First-principles data

Compound, Space group, Case, Theory, Remark, Result
extra Ca atom in PSG with P:Si = 1:8, -, "charge state +2, averaged over the lowest-energy site in each cell", DFT (r2SCAN), this method missed its lab check; the glass is a bond-switching model, distance from Ca to its nearest atom 2.21 Å
lone ruthenium adatom on monolayer MoTe₂, -, -, DFT (PBEsol), "the same calculation in r2SCAN+rVV10 missed its lab check on metal adatoms; the adatom is metastable, as it's lower once it enters or rearranges the surface", adsorption energy from the free atom (negative if bound) -3.571 eV
TiAlN₂, I4₁/amd, "interstitial Br atom (Brᵢ), Br replaces N and the displaced N goes off-lattice (lowest-energy site), neighbours 3 Al/3 Ti/8 N", DFT (r2SCAN), -, vibrational energy ħω of Br in the fixed host (lowest of three modes) 29 meV; vibrational energy ħω of Br in the fixed host (middle of three modes) 32 meV; vibrational energy ħω of Br in the fixed host (highest of three modes) 37 meV
beta-Si3N4, P63/m, "Mg on Si's site next to Ti on Si's site, net spin 0 μB at charge -2 and 1 μB at charge -3", HISS, the pair isn't bound at some charges; such values missed their lab check, vertical emission energy if radiative (electron capture at charge -2) 0.58 eV; vertical photoionization energy (electron release from charge -3) 2.21 eV; vertical emission energy if radiative (hole capture at charge -3) 4.41 eV; vertical photoionization energy (hole release from charge -2) 6.04 eV
NH adsorbed on Rh(100), -, A = 1.16 nm², RPBE//rev-vdW-DF2, the surface itself rearranges; lies above a mixture of thinner and denser layers in rev-vdW-DF2, "mean formation energy per adsorbate (10.3 per nm², against NH3(g) and H2(g)) 0.77 eV"
diffusion of germanium in bulk copper, -, -, RPBE, the same calculation in r2SCAN missed its lab check, energy of the substitutional Ge above the most stable state of Ge there 0.00 eV; energy of the pair of substitutional Ge and a vacancy on Cu sites above the most stable state of Ge there 0.84 eV
clean monoclinic ZrO₂(001), -, "ordered monolayer of the thiol C6H6S (R-SH → RS* + H*, R = phenyl, H* on a surface anion), packing density 2.48 molecules/nm², 2 per supercell", optB88-vdW on rev-vdW-DF2 geometries, not checked against measurements; the surface may rebuild to a lower form, "reaction energy per molecule (from the uncoated surface and the gas, negative if favourable) -1.90 eV"
single Re atom adsorbed on monolayer 1T-ZrS₂, -, -, HSE06//r²SCAN+rVV10, the same calculation in r2SCAN+rVV10 missed its lab check on barriers, hopping diffusion barrier in the easiest direction 0.786 eV
N_O point defect close to the interface of amorphous Al₂O₃ on amorphous InGa₃Zn₂O₈, -, "d = 2.5 Å from interface 1 into a-InGa₃Zn₂O₈, first shell 2 Ga / 2 Zn", hybrid DFT (HSE06), one site in one model, "net spin moment (charge state +4) 1 μB; length of the N atom's shortest bond, to O (charge state +4) 1.292 Å; intrinsic atomic orbital (IAO) charge of the N atom (charge state +4) -0.01 e; largest Hirshfeld spin of one atom, on N (charge state +4) 0.56 μB"
tetragonal rutile SnO₂, -, "Mo on the Sn site (Mo_Sn), charge state +2", PBEsol (partly with r²SCAN force constants) + T-matrix, not checked against measurements; the defect's scattering is probably a little low; a charged defect's resonance can depend on the cell's size; the change in the bonds probably reaches beyond the atoms calculated, "lowest resonant phonon-scattering frequency (sharp or broad, from the scattering phase shifts) 1.9 THz"
bare AlAs (001) slab with a c(4×4)β surface reconstruction, -, "neutral Zn atom on Al's site, surface supercell of 1.28 nm²", r²SCAN+rVV10, this method missed its lab check; a carrier lies partly on the slab's underside; may include the trapping of the dopant's carrier, segregation energy from the ninth atomic layer to the third atomic layer (negative if favourable) -0.47 eV; segregation energy from the ninth atomic layer to the fifth atomic layer (negative if favourable) -0.12 eV; segregation energy from the ninth atomic layer to the seventh atomic layer (negative if favourable) 0.00 eV
the reaction Ru(chd)(CO)3* → Ru(CO)3* + chd* on Ru(10-15) precovered with 5.9 NH per nm², -, "1.69 nm² cell, chd: 1,3-cyclohexadiene", rev-vdW-DF2, "this method missed its lab check on clean surfaces' barriers; the layer rearranges into a higher form than its reference, and a lower one may exist; the search may have missed a lower arrangement of the layer; the clean surface was searched harder than the layer; DFT didn't follow the whole path; it binds differently on the clean surface; the clean surface's value is doubtful", "energy of the transition state less that on the clean surface, both relative to the gas 1.96 eV"